Simulation summary

[DFT-LDA] In3P2As (P3m1), (11-20) surface, 4.2 Å film: surface energy = 0.61 J/m2
[GGA-PBEsol] (10-10) NbTa2C3 surface (#164), 10.9 Å film: surface energy = 3.70 J/m2
[PET-OMat-S (machine-learned potential)] chalcopyrite CuInSe2 (I-42d), (110) surface, 6.1 Å film: surface energy = 0.31 J/m2
[MACE-MPA-0 (machine-learned potential)] CdAl2 (Immm), (100) surface, 7.2 Å film: surface energy = 0.65 J/m2
[GGA-PBEsol] LaYO3 (P3m1), (11-20) surface, 3.8 Å film: surface energy = 1.03 J/m2
[RPBE] GaAl4As5 (Imm2), (100) surface, 6.1 Å film (remark: doubtful: it includes the strain energy of another functional's geometry): surface energy = 0.66 J/m2
[CHGNet 0.3.0 (machine-learned potential)] GaAl3N4 (Pmn21), (100) surface, 7.8 Å film: surface energy = 1.50 J/m2
[GGA-PBEsol] (001) Al4Ni3 surface (#12), 13.5 Å film: surface energy = 1.63 J/m2
[GGA-PBEsol] half-Heusler NiMnSb (F-43m), (110) surface, 10.3 Å film: surface energy = 1.44 J/m2
[PET-OMAD-S (machine-learned potential)] (110) Zr2HfN3 surface (#139), 4.6 Å film: surface energy = 1.46 J/m2
[r²SCAN] (10-10) CoPdO2 delafossite surface, 5.0 Å film: surface energy = 2.14 J/m2
[GGA-PBEsol] (110) B20 NiSi surface, 9.5 Å film: surface energy = 1.25 J/m2
[GGA-PBEsol] (110) SnTiS4 surface (#74), 10.2 Å film: surface energy = 0.35 J/m2
[GGA-PBEsol] Co2PtAl (I4/mmm), (100) surface, 5.5 Å film: surface energy = 2.40 J/m2
[r²SCAN] fluorite-type Al2Cu (Fm-3m), (110) surface, 12.3 Å film: surface energy = 1.46 J/m2
[PBE+D3(BJ)] (10-10) AlN surface, 13.5 Å film (remark: doubtful: it includes the strain energy of another functional's geometry): surface energy = 2.61 J/m2
[GGA-PBE] (001) C54 TiSi2 surface (#70), 8.6 Å film: surface energy = 1.92 J/m2
[GGA-PBEsol] (110) L10 FeNi surface, 3.5 Å film: surface energy = 2.68 J/m2
[MACE-MPA-0 (machine-learned potential)] (11-20) Ga2PAs surface (#156), 5.9 Å film: surface energy = 0.57 J/m2
[PET-OMat-S (machine-learned potential)] (001) FeKCl3 surface (#62), 7.1 Å film: surface energy = 0.20 J/m2
[GGA-PBEsol] (100) NbRuO4 surface (#65), 9.7 Å film: surface energy = 1.23 J/m2
[optB86b-vdW] InGa3N4 (Cm), (010) surface, 4.9 Å film (remark: doubtful: it includes the strain energy of another functional's geometry): surface energy = 1.84 J/m2
[SevenNet-0+D3(BJ) (machine-learned potential)] (11-20) Ga2CuAgO4 surface (#187), 7.5 Å film: surface energy = 1.19 J/m2
[MACE-MPA-0 (machine-learned potential)] KNa2AuO2 (Pnnm), (001) surface, 7.9 Å film: surface energy = 0.55 J/m2